First-principles data

Q: What does HSE06-D3(BJ)//r²SCAN+rVV10 give for the ligand transfer Cl* + HI → I* + HCl, which hands I to a top La atom (originally bonded to 8 Cl) on (101̄0)-oriented LaCl₃ surface (cell area 1.96 nm²) (remark: r2SCAN+rVV10 missed its lab check on barriers; a lower path may exist; the saddle covers only part of the step; the saddle may be that of another motion)?
A: The activation barrier relative to the adsorbed state is 0.69 eV, the TS energy relative to separated reactants is 0.17 eV, the ETS − E_products(ads) is 0.55 eV and the highest overall barrier between any state and a later state, with the desorption step counted is 0.69 eV.

Q: What does HSE06 ΔSCF on HSE06+D3(BJ) geometries give for an O atom (bonded to 3 Hf at 2.07 to 2.23 Å; 0.0 Å from the defect's centre; 1.6 Å into the amorphous HfO2 from the interface) at an O dangling bond (backed by three Hf) (charge -1; 1.6 Å into the amorphous HfO2 from the interface) in a stack of amorphous HfO2 on monolayer WS2 (remark: atoms' shifts narrowly missed their lab check; one small model of the interface)?
A: The O 1s XPS peak shift toward higher binding energy from the average position inside the amorphous HfO₂ before the defect is introduced is -1.24 eV.

Task: estimate the RPBE//r²SCAN+rVV10 result for the reaction HCl(g) → HCl(surface, split or whole) on diamond(100)-(2×1), with one H on each dimer atom, after adsorbing 3.0 HCl per nm² (1.01 nm² cell) (remark: r2SCAN+rVV10 missed its lab check on metals; a rebuilt layer, which a real surface needn't reach).
Answer: mean reaction energy between zero coverage and this coverage 0.59 eV and mean reaction energy between 2.0 nm⁻² and this coverage 0.01 eV

Task: estimate the RPBE//rev-vdW-DF2 result for MoCl₅* → MoCl₄* + Cl* on Si-terminated tetragonal MoSi₂(112) with 4.8 Cl/nm² preadsorbed (A = 1.24 nm²) (remark: the surface itself rearranges; the layer rearranges into a higher form than its reference, and a lower one may exist).
Answer: energy of the activated complex relative to the reactant in the gas phase 2.12 eV and change in apparent activation energy relative to the clean surface, both measured from the gas phase 4.17 eV

Q: What does r²SCAN+rVV10 give for a C atom (in C2H3O; bonded to 3 H and C) of reacted acetic acid (split into C2H3O (on O and Pt) and OH (on Pt)) on Pt(111)-(2×2) with 0.25 ML of O in fcc sites (adsorption density 0.94 nm⁻²) (remark: other products may be lower)?
A: The carbon–hydrogen bond length is 1.09 Å, the r(C-C) is 1.50 Å and the height h above the top non-H atom of the adsorbate-free slab is 3.0 Å.

Task: estimate the r²SCAN result for V(Si)–V(C) in 4H-SiC (charge-state-specific ground-state geometry) (remark: the spin is unsure; its two charges lie on unlike sites or axes; not checked against measurements).
Answer: (0/+1) level relative to the valence band maximum 0.74 eV, rate of change with pressure of ET − EV for the (+1/0) level -10 meV/GPa and pressure coefficient of the (+1/0) transition level relative to the conduction band, as depth below the CBM 12 meV/GPa

Task: estimate the rev-vdW-DF2 result for the dissociation step *CHCC → *CHC + *C on the Al-terminated (100) facet of NiAl (remark: not checked against measurements).
Answer: surface reaction energy ΔE, each adsorbate in its own cell -0.13 eV

Q: What does HSE06 give for Arᵢ in c-BAs (μi = μi(pure element) for every species) (remark: a lower state may be missing; not checked against measurements)?
A: The ΔEf(q = +1) with the Fermi energy at the VBM is 10.62 eV.

Task: estimate the PBEsol on HSE06 geometries result for Ge(Si)–Au(Si) in c-Si (charge +1, spin 1, about Cs symmetry, nucleus: Si with 4 Si at 2.35 to 2.36 Å, 5.94 Å from the atom with the most spin, mean of 4 alike) (remark: the ground state is unsure; the isotropic part lacks core polarization).
Answer: isotropic hyperfine constant a(²⁹Si) -8.41 MHz and ²⁹Si anisotropic hyperfine parameter b (with A∥ = a + 2b) -2.10 MHz

Q: What does PBEsol on HSE06 geometries give for Hᵢ–Sc(Mg) in rock-salt MgO (charge +1, spin 1/2, about C3v symmetry, nucleus: Mg with 6 O at 2.08 to 2.11 Å, 3.38 Å from the atom with the most spin, mean of 3 alike) (remark: this charge is never the stable one; the isotropic part lacks core polarization)?
A: The ²⁵Mg Fermi contact term a_iso is -1.06 MHz and the b(²⁵Mg) = (A∥ − a)/2 is -0.19 MHz.

Task: estimate the PBEsol result for polar orthorhombic (Pca21) Hf0.5Zr0.5O2 with Ge on 6.25% of the cation sites and Ti on 6.25% of the cation sites (stress-free, one quasi-random Hf14Zr14Ge2Ti2O64 cell, uniform polarization reversal with the polar and spacer layers swapping roles) (remark: the same calculation in r2SCAN+rVV10 missed its lab check; another path to the same state is lower; real films switch at far lower fields).
Answer: intrinsic switching field from the maximum slope of the energy path, forward 8.2 MV/cm and intrinsic switching field from the maximum slope of the energy path, backward 8.7 MV/cm

Task: estimate the rev-vdW-DF2 result for AlI₂ on the Al/Cu-terminated (101) facet of the θ phase of CuAl₂ (remark: this method missed its lab check).
Answer: energy of formation from Al(s), HI(g) and H₂(g) -3.02 eV

Task: estimate the r²SCAN with semicore states result for an O atom (bonded to 1 Ga and 2 Zn at 1.82 to 1.98 Å) in In-Ga-Zn oxide (amorphous, 5:1:6 metal atomic ratio) (sample 6, generated by quenching, no defect introduced) (remark: such values missed their lab check; a learned potential made the glass).
Answer: ¹⁷O quadrupole coupling constant (C_Q) 3.99 MHz

Task: estimate the r²SCAN+rVV10 result for the band of the rock of CH3 bonded to Si (mixed with the antisymmetric Si-C stretch of CH3 bonded to Si; the 2nd highest in wavenumber of 3 such; 2 modes per cell) at the reacting site before the step O-SiMe3* + ZnEt2 → O-ZnEt* + SiMe3Et (earlier: SiMe3(NMe2) binds at O-H and loses NMe2 as HNMe2) on SiO₂(101) (α-cristobalite, 4.9 single silanols/nm²) (simulation cell of 1.6 nm²) (remark: not checked against measurements).
Answer: IIR per cell (E ⊥ surface) 0.0 km/mol

Q: What does r²SCAN+rVV10 give for an unsupported 6-cation-layer (001) slab cleaved from ferroelectric o-Hf₀.₅Zr₀.₅O₂ (Pca21) (after uptake of 1 HCl on each of the two surfaces of a 26 Å² cell, polar axis [001], Hf and Zr occupying alternate planes, face polarity assigned from the original cut) (remark: not checked against measurements; the film left that phase as it relaxed, and what it became depends on the search; rough, as the bare film leaves this phase)?
A: The E_ads per HCl on the clean slab (negative if exothermic) is -2.141 eV.

Task: estimate the harmonic transition-state theory on RPBE//rev-vdW-DF2 result for H₂* dissociation to 2 H* on tetragonal-phase WSi₂(112) (Si-terminated, 9.6 Cl/nm² precoverage) (A = 1.24 nm²) (remark: the surface itself rearranges; the layer rearranges into a lower form than its reference; the barrier may be far too high, as the path may not begin at the reactant's lowest pose; the saddle has no imaginary mode on a rigid slab; counts from the reactant's rearranged layer; the search may have missed a lower arrangement of the layer; may include a further rebuilding of the surface; DFT didn't follow the whole path).
Answer: log10 of the reverse rate constant in s⁻¹ at 300 °C, per site at unit coverages 6.0

Task: estimate the binary-encounter-Bethe (BEB) theory on G0W0 levels//ωB97X-D3(BJ) result for gaseous RuO4 (name: ruthenium tetroxide) (remark: not checked against measurements).
Answer: Maxwell-averaged electron ionisation rate coefficient ⟨σv⟩ at Te = 2 eV 7.4e-17 m³/s, Maxwell-averaged electron ionisation rate coefficient ⟨σv⟩ at Te = 3 eV 9.1e-16 m³/s, Maxwell-averaged electron ionisation rate coefficient ⟨σv⟩ at Te = 5 eV 8e-15 m³/s and Maxwell-averaged electron ionisation rate coefficient ⟨σv⟩ at Te = 10 eV 5.2e-14 m³/s

Task: estimate the binary-encounter-Bethe (BEB) theory on G0W0 levels//ωB97X-D3(BJ) result for gaseous PFBr2 (name: dibromofluorophosphine) (remark: not checked against measurements).
Answer: electron impact energy at maximum σ_ion 68 eV

Q: What does r²SCAN+rVV10//rev-vdW-DF2 give for the reaction Si3H8* → SiH3SiHSiH3* + H* on Co/Si-terminated CoSi(100) precovered with 13.7 Si per nm² (1.17 nm² cell) (remark: the same calculation in rev-vdW-DF2 missed its lab check on clean surfaces' barriers; the slab's lower magnetic state isn't used)?
A: The barrier height from the adsorbed reactant to the transition state is 0.45 eV, the Ea,rev (from separately adsorbed products) is 1.61 eV and the energy of the activated complex relative to the reactant in the gas phase is -0.11 eV.

Q: What does r²SCAN give for InP (F-43m) with Hf on 3.12% of the In sites (6.1×10²⁰ cm⁻³) (periodic array of neutral dopants, at the undoped r2SCAN+rVV10 lattice, no spin-orbit coupling) (remark: not checked against measurements; dopant states pin the Fermi level, so the carrier count is an estimate)?
A: The band velocity relative to the undoped band's (corrected for the array's band folding, conduction band, at the level that 0.5 electrons per dopant would reach) is 0.81, the spectral weight kept by the unfolded band (conduction band, at the level that 0.5 electrons per dopant would reach) is 81 %, the share of the band on Hf (conduction band, at the level that 0.5 electrons per dopant would reach) is 7.0 % and the share of the band on the replaced atom before doping (conduction band, at the level that 0.5 electrons per dopant would reach) is 1.9 %.

Task: estimate the HSE06 ΔSCF on r²SCAN+rVV10 geometries result for an O atom (bonded to C and Ti) of intact adsorbed Ti(OMe)4 on amorphous HfO₂ bearing 6.7 OH groups per square nanometer (adsorption density 0.84 nm⁻²) (remark: not checked against measurements; one small patch, and a learned potential made the glass; a bond of the surface opens).
Answer: core-level O 1s binding-energy shift (relative to O bonded to C and Ti in gaseous Ti(OMe)4) -0.52 eV

Q: What does HISS give for a Si vacancy with added H near the interface of SiO2 on Si0.75Ge0.25(001) strained to Si (Si₀.₇₅Ge₀.₂₅ side of interface 1, d = 3.5 Å) (remark: one site in one model; shallow levels aren't counted; a nearby site is lower; the defect moves or rebonds away from this site)?
A: The q(EF = E_VBM), Si₀.₇₅Ge₀.₂₅ is 0.00 e and the charge state with the lowest formation energy for EF at the CBM of Si₀.₇₅Ge₀.₂₅ is -1 e.

Q: What does one-shot HSE06 on r²SCAN+rVV10 orbitals and geometries give for a free-standing (001) film of 6 cation layers cut from θ (C2/m) Al2O3 (indexed on a 11.8 × 2.9 × 5.6 Å cell, in-plane lattice relaxed, with areas as cut, bare) (remark: not checked against measurements)?
A: The γ_surf (mean of both faces) is 1.87 J m-2.

Q: What does r²SCAN molecular dynamics give for the recoil ejection of AlCl2 from the surface of surface obtained by adding 18.9 Cl atoms per nm² to bare Al(100) (entire AlCl₂ fragment knocked perpendicularly away from the surface, initially held by 2 Al–Cl bonds with its Al atom 1.30 Å lower than the highest atom, lateral cell area 1.27 nm², 0 K) (remark: not checked against measurements; may be off, as the trajectory didn't conserve energy well)?
A: The est. post-escape outward K.E. of AlCl₃ (recoil energy 2.353 eV) is 0.06 eV.